Computed values

At the r²SCAN level, an In atom (bonded to 6 O; 2.29 Å from the defect) at an O vacancy (charge +2; the missing O was bonded to 4 In; nearest metals In at 2.1 Å, In at 2.2 Å, In at 2.3 Å, In at 2.7 Å and In at 3.5 Å) in a-In$_2$O$_3$ (remark: such values missed their lab check, which had only other elements; a learned potential made the glass; the structure isn't a minimum in HSE06; includes a lasting rearrangement of the glass) shows a C_Q(¹¹⁵In) of -194 MHz and a quadrupolar asymmetry of 0.39.

According to LAK on r²SCAN geometries, an In atom (bonded to 5 O; to 6 O without the defect; 3.64 Å from the defect) at interstitial H (charge +1; as a hydroxyl; nearest metals Zn at 2.3 Å, In at 2.5 Å, In at 2.6 Å, Ga at 2.8 Å and Zn at 3.0 Å) in a-InGaZnO$_4$ (remark: such values missed their lab check, which had only other elements; a learned potential made the glass) has a C_Q(¹¹⁵In) of 282 MHz.

At the HSE06 on r²SCAN geometries level, an In atom (bonded to 5 O at 2.05 to 2.34 Å) in amorphous InGaZnO_x (In/Ga/Zn molar ratio 3/1/2) (defect-free, quenched sample 7) (remark: such values missed their lab check, which had only other elements; a learned potential made the glass; the sign means little, as η is near 1) shows a C_Q(¹¹⁵In) of -167 MHz.

At the LAK on r²SCAN geometries level, an In atom (bonded to 6 O at 2.09 to 2.31 Å) in amorphous In-Zn oxide (In:Zn = 1:1) (defect-free, quenched sample 3) (remark: such values missed their lab check, which had only other elements; a learned potential made the glass) shows a C_Q(¹¹⁵In) of 216 MHz.

At the HSE06 on r²SCAN geometries level, an In atom (bonded to 4 O and 1 H; to 5 O without the defect; 2.09 Å from the defect) at interstitial H (charge -1; as H on metal; nearest metals In at 2.0 Å, In at 2.1 Å, Zn at 2.4 Å, Zn at 2.6 Å and Zn at 2.7 Å) in amorphous In-Zn oxide (In:Zn = 1:3) (remark: such values missed their lab check, which had only other elements; a learned potential made the glass; usually not the lowest form at this charge; the sign means little, as η is near 1) shows a C_Q(¹¹⁵In) of -257 MHz.

According to r²SCAN, an In atom (bonded to 5 O; 3.32 Å from the defect) at an O vacancy (charge +2; the missing O was bonded to 1 In and 2 Ga; nearest metals In at 2.1 Å, Ga at 2.6 Å, Ga at 2.7 Å, Zn at 3.2 Å and In at 3.3 Å) in amorphous In-Ga-Zn oxide (In:Ga:Zn = 2:1:1) (remark: such values missed their lab check, which had only other elements; a learned potential made the glass) has a C_Q(¹¹⁵In) of 208 MHz and a quadrupolar asymmetry of 0.68.

According to LAK on r²SCAN geometries, an In atom (bonded to 6 O; to 5 O without the defect; 2.69 Å from the defect) at interstitial H (charge +1; as a hydroxyl; nearest metals Zn at 2.3 Å, In at 2.6 Å, In at 2.7 Å, In at 2.8 Å and In at 2.9 Å) in amorphous In-Ga-Zn oxide (In:Ga:Zn = 5:1:3) (remark: such values missed their lab check, which had only other elements; a learned potential made the glass; the sign means little, as η is near 1) has a C_Q(¹¹⁵In) of 221 MHz.

At the r²SCAN level, an In atom (bonded to 5 O; to 6 O without the defect; 2.29 Å from the defect) at an O vacancy (charge 0; the missing O was bonded to 3 In; nearest metals In at 1.8 Å, In at 2.3 Å, In at 2.3 Å, In at 3.1 Å and In at 3.6 Å) in amorphous InGaZnO_x (In/Ga/Zn molar ratio 10/1/1) (remark: such values missed their lab check, which had only other elements; a learned potential made the glass; it may ionize in a larger cell) shows a C_Q(¹¹⁵In) of 346 MHz and a quadrupolar asymmetry of 0.28.

According to HSE06 on r²SCAN geometries, an In atom (bonded to 6 O at 2.10 to 2.25 Å) in amorphous In-Ga oxide (In:Ga = 3:1) (defect-free, quenched sample 3) (remark: such values missed their lab check, which had only other elements; a learned potential made the glass) has a C_Q(¹¹⁵In) of 141 MHz.

At the r²SCAN level, an In atom (bonded to 4 O; to 5 O without the defect; 2.49 Å from the defect) at an O vacancy (charge +2; the missing O was bonded to 3 In and 1 Ga; nearest metals Ga at 1.6 Å, In at 2.1 Å, In at 2.5 Å, In at 2.8 Å and In at 3.3 Å) in amorphous InGaZnO_x (In/Ga/Zn molar ratio 4/1/1) (remark: such values missed their lab check, which had only other elements; a learned potential made the glass) shows a C_Q(¹¹⁵In) of 360 MHz and a quadrupolar asymmetry of 0.30.

According to HSE06 on r²SCAN geometries, an In atom (bonded to 6 O; 3.99 Å from the defect) at an O vacancy holding two H (charge +2; as one H on metal and a hydroxyl; the missing O was bonded to 2 In and 2 Zn; nearest metals Zn at 2.0 Å, In at 2.1 Å, In at 2.6 Å, Zn at 3.0 Å and Zn at 3.0 Å) in a-InZnO (In:Zn = 1:2) (remark: such values missed their lab check, which had only other elements; a learned potential made the glass) has a C_Q(¹¹⁵In) of -179 MHz.

At the r²SCAN level, an In atom (bonded to 4 O at 2.02 to 2.12 Å) in amorphous InGaZnO_x (In/Ga/Zn molar ratio 2/1/2) (defect-free, quenched sample 2) (remark: such values missed their lab check, which had only other elements; a learned potential made the glass; the sign means little, as η is near 1) shows a C_Q(¹¹⁵In) of -206 MHz and a quadrupolar asymmetry of 0.97.